{"compound": "La3ScSn2", "space_group": "Immm", "method": "r2SCAN", "elastic stiffness constant C44 [GPa]": 24.2, "elastic stiffness constant C55 [GPa]": 20.6, "elastic stiffness constant C66 [GPa]": 40.8}
{"compound": "Pt2ZrAl", "space_group": "P63/mmc", "method": "r2SCAN", "elastic stiffness constant C11 [GPa]": 296, "elastic stiffness constant C12 [GPa]": 159, "elastic stiffness constant C13 [GPa]": 125, "elastic stiffness constant C33 [GPa]": 321, "elastic stiffness constant C44 [GPa]": 62.8}
{"compound": "Mo2S3 (molybdenum(III) sulfide)", "space_group": "P21/m", "method": "r2SCAN", "elastic stiffness constant C46 [GPa]": 21.8}
{"compound": "AgCuZrTe3", "space_group": "C2/m", "method": "r2SCAN+rVV10", "elastic stiffness constant C46 [GPa]": 2.6}
{"compound": "NaTm(SeO4)2", "space_group": "P-1", "method": "r2SCAN", "elastic stiffness constant C44 [GPa]": 26.6, "elastic stiffness constant C55 [GPa]": 27.1, "elastic stiffness constant C66 [GPa]": 37.6, "elastic stiffness constant C14 [GPa]": -4.0, "elastic stiffness constant C15 [GPa]": -5.8, "elastic stiffness constant C16 [GPa]": 11.5}
{"compound": "C10H12ClNO3", "space_group": "P21", "method": "r2SCAN+rVV10", "elastic stiffness constant C46 [GPa]": -2.2}
{"compound": "La4SnGe", "space_group": "P21/m", "method": "r2SCAN", "elastic stiffness constant C11 [GPa]": 67.1, "elastic stiffness constant C12 [GPa]": 22.2, "elastic stiffness constant C13 [GPa]": 31.7, "elastic stiffness constant C22 [GPa]": 78.6, "elastic stiffness constant C23 [GPa]": 35.3, "elastic stiffness constant C33 [GPa]": 96.1}
{"compound": "BiInSeS2", "space_group": "P21/m", "method": "r2SCAN+rVV10", "elastic stiffness constant C44 [GPa]": 28.2, "elastic stiffness constant C55 [GPa]": 10.7, "elastic stiffness constant C66 [GPa]": 21.5, "elastic stiffness constant C15 [GPa]": -7.6, "elastic stiffness constant C25 [GPa]": -0.1, "elastic stiffness constant C35 [GPa]": -6.6}
{"compound": "Zr4SiAs", "space_group": "P4/mcc", "method": "r2SCAN", "elastic stiffness constant C11 [GPa]": 251, "elastic stiffness constant C12 [GPa]": 70.7, "elastic stiffness constant C13 [GPa]": 75.6, "elastic stiffness constant C33 [GPa]": 240, "elastic stiffness constant C44 [GPa]": 112, "elastic stiffness constant C66 [GPa]": 83.4}
{"compound": "CaGeN2", "space_group": "Pna21", "method": "r2SCAN", "elastic stiffness constant C44 [GPa]": 95.3, "elastic stiffness constant C55 [GPa]": 38.2, "elastic stiffness constant C66 [GPa]": 98.3}
{"compound": "RuCuZn", "space_group": "P4/nmm", "method": "r2SCAN", "elastic stiffness constant C11 [GPa]": 320, "elastic stiffness constant C12 [GPa]": 93.2, "elastic stiffness constant C13 [GPa]": 160, "elastic stiffness constant C33 [GPa]": 166, "elastic stiffness constant C44 [GPa]": 117, "elastic stiffness constant C66 [GPa]": 98.1}
{"compound": "Pr2Mn3Sb4S12", "space_group": "P-1", "method": "r2SCAN", "elastic stiffness constant C45 [GPa]": -4.2, "elastic stiffness constant C46 [GPa]": -2.2, "elastic stiffness constant C56 [GPa]": 0.6}
{"compound": "Ba3LaIn4", "space_group": "P4/mmm", "method": "r2SCAN", "elastic stiffness constant C11 [GPa]": 39.7, "elastic stiffness constant C12 [GPa]": 22.1, "elastic stiffness constant C13 [GPa]": 22.9, "elastic stiffness constant C33 [GPa]": 43.0, "elastic stiffness constant C44 [GPa]": 24.6, "elastic stiffness constant C66 [GPa]": 28.0}
{"compound": "GaCrIrO6", "space_group": "P42nm", "method": "r2SCAN+U", "elastic stiffness constant C11 [GPa]": 293, "elastic stiffness constant C12 [GPa]": 214, "elastic stiffness constant C13 [GPa]": 161, "elastic stiffness constant C33 [GPa]": 462, "elastic stiffness constant C44 [GPa]": 120, "elastic stiffness constant C66 [GPa]": 204}
{"compound": "Ba2Ir2Si2B", "space_group": "C2/m", "method": "r2SCAN", "elastic stiffness constant C11 [GPa]": 162, "elastic stiffness constant C12 [GPa]": 38.1, "elastic stiffness constant C13 [GPa]": 32.9, "elastic stiffness constant C22 [GPa]": 149, "elastic stiffness constant C23 [GPa]": 41.2, "elastic stiffness constant C33 [GPa]": 87.5}
{"compound": "Sc3MgPd4", "space_group": "I4/mmm", "method": "r2SCAN", "elastic stiffness constant C11 [GPa]": 175, "elastic stiffness constant C12 [GPa]": 73.7, "elastic stiffness constant C13 [GPa]": 95.6, "elastic stiffness constant C33 [GPa]": 154, "elastic stiffness constant C44 [GPa]": 45.5, "elastic stiffness constant C66 [GPa]": 31.2}
{"compound": "Sc2Co2Ge", "space_group": "C2/c", "method": "r2SCAN", "elastic stiffness constant C11 [GPa]": 197, "elastic stiffness constant C12 [GPa]": 79.8, "elastic stiffness constant C13 [GPa]": 88.8, "elastic stiffness constant C22 [GPa]": 155, "elastic stiffness constant C23 [GPa]": 86.6, "elastic stiffness constant C33 [GPa]": 186}
{"compound": "NH4OCN", "space_group": "P4/nmm", "method": "r2SCAN+rVV10", "elastic stiffness constant C11 [GPa]": 38.3, "elastic stiffness constant C12 [GPa]": 13.9, "elastic stiffness constant C13 [GPa]": 15.6, "elastic stiffness constant C33 [GPa]": 65.9, "elastic stiffness constant C44 [GPa]": -0.3, "elastic stiffness constant C66 [GPa]": 13.2}
{"compound": "Cu3Au4Al", "space_group": "I4/mmm", "method": "r2SCAN", "elastic stiffness constant C11 [GPa]": 218, "elastic stiffness constant C12 [GPa]": 96.7, "elastic stiffness constant C13 [GPa]": 154, "elastic stiffness constant C33 [GPa]": 154, "elastic stiffness constant C44 [GPa]": 70.7, "elastic stiffness constant C66 [GPa]": 7.9}
{"compound": "Ag2ZrSe3", "space_group": "P1", "method": "r2SCAN", "elastic stiffness constant C44 [GPa]": 23.0, "elastic stiffness constant C55 [GPa]": 15.9, "elastic stiffness constant C66 [GPa]": 12.1, "elastic stiffness constant C14 [GPa]": -0.1, "elastic stiffness constant C15 [GPa]": 0.7, "elastic stiffness constant C16 [GPa]": -1.2}
{"compound": "ordered Ta1.5Nb0.5InC", "space_group": "P3m1", "method": "r2SCAN", "elastic stiffness constant C11 [GPa]": 320, "elastic stiffness constant C12 [GPa]": 88.6, "elastic stiffness constant C13 [GPa]": 132, "elastic stiffness constant C33 [GPa]": 307, "elastic stiffness constant C44 [GPa]": 119, "elastic stiffness constant C14 [GPa]": -0.6}